Relaxed structures from a DFT study of CH3N(CH2)CH2 adsorbed on Al/Cu-terminated η2-CuAl(001) (axes b < c < a)

They can include metastable forms and reference structures, such as a clean host or a free molecule. Learned potentials proposed many of the starting structures, and made any amorphous part.

A slab (Al60C3Cu55H7N), relaxed in rev-vdW-DF2 with the first 80 atoms held:
126
Lattice="11.861 0 0 -5.7262 10.3872 0 0 0 27.5" pbc="T T F"
Al 3.222 1.439 6
Cu 5.719 1.651 6.026
Al -0.295 3.516 6
Cu 2.202 3.728 6.026
Al 8.048 5.594 6
Cu -1.315 5.806 6.026
Al 4.531 7.671 6
Cu 7.028 7.883 6.026
Al 1.013 9.749 6
Cu 3.511 9.961 6.026
Al 8.217 1.863 6.053
Al 4.699 3.94 6.053
Al 1.182 6.018 6.053
Al -2.335 8.095 6.053
Al 6.008 10.173 6.053
Cu 1.074 1.818 7.314
Cu 9.417 3.895 7.314
Cu 5.9 5.973 7.314
Cu 2.382 8.05 7.314
Cu -1.135 10.128 7.314
Cu 10.333 1.429 7.399
Cu 6.815 3.507 7.399
Cu 3.298 5.584 7.399
Cu -0.219 7.662 7.399
Cu -3.737 9.739 7.399
Al 5.745 1.694 8.638
Al 2.228 3.772 8.638
Al -1.29 5.849 8.638
Al 7.054 7.926 8.638
Al 3.536 10.004 8.638
Al 2.954 0.985 8.86
Al -0.563 3.063 8.86
Al 7.78 5.14 8.86
Al 4.263 7.217 8.86
Al 0.745 9.295 8.86
Al 0.163 0.276 9.083
Al 8.507 2.353 9.083
Al 4.989 4.431 9.083
Al 1.472 6.508 9.083
Al -2.046 8.586 9.083
Cu 7.436 0.541 10.321
Cu 3.919 2.618 10.321
Cu 0.401 4.696 10.321
Cu -3.116 6.773 10.321
Cu 5.227 8.851 10.321
Cu 4.834 0.152 10.406
Cu 1.317 2.229 10.406
Cu -2.201 4.307 10.406
Cu 6.143 6.384 10.406
Cu 2.625 8.462 10.406
Al 9.552 0.107 11.668
Cu 0.189 0.319 11.694
Al 2.686 0.531 11.72
Al 6.035 2.185 11.668
Cu 8.532 2.397 11.694
Al -0.832 2.608 11.72
Al 2.517 4.262 11.668
Cu 5.015 4.474 11.694
Al 7.512 4.686 11.72
Al -1 6.34 11.668
Cu 1.497 6.551 11.694
Al 3.995 6.763 11.72
Al -4.518 8.417 11.668
Cu -2.02 8.629 11.694
Al 0.477 8.841 11.72
Cu 7.404 0.486 12.982
Cu 3.886 2.564 12.982
Cu 0.369 4.641 12.982
Cu -3.148 6.718 12.982
Cu 5.195 8.796 12.982
Cu 4.802 0.097 13.067
Cu 1.284 2.175 13.067
Cu -2.233 4.252 13.067
Cu 6.111 6.33 13.067
Cu 2.593 8.407 13.067
Al 0.214 0.362 14.305
Al 8.557 2.44 14.305
Al 5.04 4.517 14.305
Al 1.523 6.595 14.305
Al -1.995 8.672 14.305
Al 5.782 1.756 14.525
Al 2.264 3.85 14.536
Al 3.587 10.073 14.536
Al -1.238 5.853 14.584
Al 7.032 7.974 14.584
Al 2.986 1.037 14.743
Al 7.776 5.134 14.653
Al 0.775 9.348 14.743
Al -0.498 3.086 14.759
Al 4.252 7.286 14.759
Cu -2.893 7.152 15.952
Cu -0.317 7.549 16.024
Cu -3.789 9.6 16.023
Cu 10.243 1.307 16.079
Cu 6.72 3.346 16.052
Cu 3.233 5.447 16.079
Cu 7.688 0.97 16.185
Cu 4.173 3.046 16.185
Cu 0.637 5.178 16.241
Cu 5.535 9.291 16.24
Al 0.584 1.011 17.099
Al 8.943 3.129 17.114
Al 5.457 5.188 17.114
Cu 7.867 5.287 17.087
Al 1.911 7.232 17.099
Cu 3.03 1.098 17.25
Al 5.456 1.206 17.255
Cu -0.499 3.29 17.268
Al 1.988 3.387 17.304
Cu 4.43 7.383 17.268
Cu 0.807 9.417 17.25
Al 3.314 9.608 17.304
Al -1.756 9.077 17.407
Al -1.548 5.696 17.567
Al 7.043 7.627 17.566
N -2.284 8.186 19.184
C -1.631 6.819 19.28
C -3.797 8.097 19.28
H -0.587 6.995 19.589
H -4.147 9.095 19.59
H -2.127 6.274 20.106
H -4.034 7.398 20.105
H -0.694 9.119 20.247
H -2.236 10.03 20.245
C -1.788 9.028 20.312
H -2.065 8.562 21.271

A slab (Al60C3Cu55H7N), relaxed in rev-vdW-DF2 with the first 80 atoms held:
126
Lattice="11.861 0 0 -5.7262 10.3872 0 0 0 27.5" pbc="T T F"
Al 3.222 1.439 6
Cu 5.719 1.651 6.026
Al -0.295 3.516 6
Cu 2.202 3.728 6.026
Al 8.048 5.594 6
Cu -1.315 5.806 6.026
Al 4.531 7.671 6
Cu 7.028 7.883 6.026
Al 1.013 9.749 6
Cu 3.511 9.961 6.026
Al 8.217 1.863 6.053
Al 4.699 3.94 6.053
Al 1.182 6.018 6.053
Al -2.335 8.095 6.053
Al 6.008 10.173 6.053
Cu 1.074 1.818 7.314
Cu 9.417 3.895 7.314
Cu 5.9 5.973 7.314
Cu 2.382 8.05 7.314
Cu -1.135 10.128 7.314
Cu 10.333 1.429 7.399
Cu 6.815 3.507 7.399
Cu 3.298 5.584 7.399
Cu -0.219 7.662 7.399
Cu -3.737 9.739 7.399
Al 5.745 1.694 8.638
Al 2.228 3.772 8.638
Al -1.29 5.849 8.638
Al 7.054 7.926 8.638
Al 3.536 10.004 8.638
Al 2.954 0.985 8.86
Al -0.563 3.063 8.86
Al 7.78 5.14 8.86
Al 4.263 7.217 8.86
Al 0.745 9.295 8.86
Al 0.163 0.276 9.083
Al 8.507 2.353 9.083
Al 4.989 4.431 9.083
Al 1.472 6.508 9.083
Al -2.046 8.586 9.083
Cu 7.436 0.541 10.321
Cu 3.919 2.618 10.321
Cu 0.401 4.696 10.321
Cu -3.116 6.773 10.321
Cu 5.227 8.851 10.321
Cu 4.834 0.152 10.406
Cu 1.317 2.229 10.406
Cu -2.201 4.307 10.406
Cu 6.143 6.384 10.406
Cu 2.625 8.462 10.406
Al 9.552 0.107 11.668
Cu 0.189 0.319 11.694
Al 2.686 0.531 11.72
Al 6.035 2.185 11.668
Cu 8.532 2.397 11.694
Al -0.832 2.608 11.72
Al 2.517 4.262 11.668
Cu 5.015 4.474 11.694
Al 7.512 4.686 11.72
Al -1 6.34 11.668
Cu 1.497 6.551 11.694
Al 3.995 6.763 11.72
Al -4.518 8.417 11.668
Cu -2.02 8.629 11.694
Al 0.477 8.841 11.72
Cu 7.404 0.486 12.982
Cu 3.886 2.564 12.982
Cu 0.369 4.641 12.982
Cu -3.148 6.718 12.982
Cu 5.195 8.796 12.982
Cu 4.802 0.097 13.067
Cu 1.284 2.175 13.067
Cu -2.233 4.252 13.067
Cu 6.111 6.33 13.067
Cu 2.593 8.407 13.067
Al 0.214 0.362 14.305
Al 8.557 2.44 14.305
Al 5.04 4.517 14.305
Al 1.523 6.595 14.305
Al -1.995 8.672 14.305
Al 5.803 1.761 14.527
Al 2.259 3.827 14.515
Al -1.256 5.931 14.539
Al 4.256 7.209 14.625
Al 7.114 7.936 14.589
Al 3.516 10.069 14.569
Al 2.979 1.025 14.742
Al -0.535 3.1 14.721
Al 7.85 5.171 14.77
Al 0.76 9.378 14.79
Cu 5.455 9.232 15.943
Cu 10.286 1.286 16.04
Cu 3.19 5.41 16.04
Cu 6.742 3.369 16.069
Cu -0.297 7.546 16.082
Cu -3.857 9.629 16.084
Cu 4.179 3.046 16.16
Cu 0.651 5.155 16.165
Cu 7.782 0.975 16.306
Cu -2.895 7.281 16.285
Cu 4.313 7.34 17.021
Al 8.934 3.101 17.108
Al 5.423 5.184 17.079
Al 1.918 7.252 17.119
Al -1.606 9.323 17.127
Cu 3.038 1.128 17.239
Cu -0.492 3.242 17.188
Al 1.94 3.299 17.233
Al 5.533 1.306 17.297
Cu 7.826 5.379 17.279
Al -1.54 5.49 17.308
Cu 0.939 9.461 17.314
Al 0.481 0.843 17.459
Al 6.747 7.771 17.582
Al 3.612 9.659 17.565
C 11.525 0.446 19.275
C 5.855 8.413 19.345
N 4.94 9.614 19.312
H 10.889 1.318 19.503
H 5.247 7.546 19.656
H 0.418 0.367 20.083
H 6.587 8.595 20.157
H 9.157 0.114 20.511
H 3.452 8.71 20.53
C 4.08 9.613 20.525
H 4.703 9.631 21.435
